Calculated properties

crystal & symmetry & method & result \\
\hline
GdLiPo$_{2}$ & R-3m, rhombohedral & r2SCAN+rVV10 & electron mass (in the ab plane) 0.41 m_e; electron mass (along c) 0.59 m_e \\
SmDyEr2N4 & P2/m & r²SCAN & electron mass (at 4° from [10−1]) 0.18 m_e; electron mass (across that direction) 0.19 m_e \\
TlCsSiSe$_{2}$S & C2/m, monoclinic & r2SCAN+rVV10 & electron mass (along [10−1]) 0.68 m_e; electron mass (at 20° from the normal to the ab plane) 1.2 m_e; electron mass (along b) 1.4 m_e \\
CrTl$_{3}$Rb$_{3}$Cl$_{8}$ & C2/m, monoclinic & r2SCAN+U+rVV10 & electron mass (along b) 1.7 m_e; electron mass (along c) 5.8 m_e \\
germanium(II) selenide (GeSe) & I4/m, tetragonal & r2SCAN+rVV10 & electron mass (in the ab plane) 0.24 m_e; electron mass (along c) 3.0 m_e \\
RbSeH & P2$_{1}$/m, monoclinic & r2SCAN+rVV10 & electron mass (at 13° from [101]) 0.45 m_e; electron mass (across that direction) 0.33 m_e \\
MgCuAg$_{2}$Cl$_{6}$ & P1, triclinic & r²SCAN & electron mass (at 12° from [1−11]) 8.2 m_e \\
CsFeS$_{2}$O$_{8}$ & P-3m1, trigonal & r2SCAN+U & electron mass (in the ab plane) 2.5 m_e \\